Computed values

Calculations on Zr2TiGeO8 (Cmmm, #65) with HSE06 hybrid DFT yield a lattice constant a of 6.551 Å, a lattice constant b of 6.667 Å, a lattice constant c of 6.192 Å, a density of 5.293 g/cm³, a mean distance to the nearest neighbour of 1.945 Å and a shortest distance between two atoms of 1.889 Å. With r2SCAN meta-GGA, we obtain for As substituting for Sn (site 2 of 8) in Sn8Ge3Si5 (Pm) (1 in 16) a lattice constant a of 8.589 Å, a lattice constant b of 4.252 Å, a lattice constant c of 12.70 Å, a mean distance from the doped site to its 4 nearest neighbours of 2.645 Å and a change in volume per atom of -0.886 %. With DFT (PBEsol), we obtain for Na_In (site 1 of 2) in InSb-IV (Cmcm, #63) (1-in-12 replacement) a lattice constant a of 6.001 Å, a lattice constant b of 6.109 Å, a lattice constant c of 18.15 Å, a mean distance from the doped site to its 8 nearest neighbours of 3.266 Å and a change in volume per atom of 1.790 %. Calculations on Sn_Zn (6-fold site) in ordered inverse spinel Zn2TiO4 (1-in-8 replacement) with r2SCAN meta-GGA yield a lattice constant a of 6.058 Å, a lattice constant c of 8.435 Å, a mean distance from the doped site to its 6 nearest neighbours of 2.068 Å and a change in volume per atom of 2.617 %. With r2SCAN meta-GGA, we obtain for Sc_Hf in cubic HfV2O7 (Pa-3, #205) (1-in-4 replacement) a lattice constant a of 8.882 Å, a mean distance from the doped site to its 6 nearest neighbours of 2.085 Å and a change in volume per atom of 0.305 %. With r2SCAN meta-GGA, we obtain for VW (Imma, #74) a lattice constant a of 3.084 Å, a lattice constant b of 4.306 Å, a lattice constant c of 8.768 Å, a density of 13.39 g/cm³, a mean distance to the nearest neighbour of 2.648 Å and a shortest distance between two atoms of 2.648 Å. Calculations on Al substituting for Ge (site 12 of 12) in SnGe12Si3 (Pm) (1 in 24) with DFT (PBEsol) yield a lattice constant a of 6.999 Å, a lattice constant b of 3.986 Å, a lattice constant c of 13.41 Å, a mean distance from the doped site to its 4 nearest neighbours of 2.503 Å and a change in volume per atom of 0.122 %. Calculations on Ta_Ge in Ni2Ge (P6_3/mmc, #194) (1-in-12 replacement) with r2SCAN meta-GGA yield a lattice constant a of 4.005 Å, a lattice constant c of 5.026 Å, a mean distance from the doped site to its 11 nearest neighbours of 2.544 Å and a change in volume per atom of 1.127 %.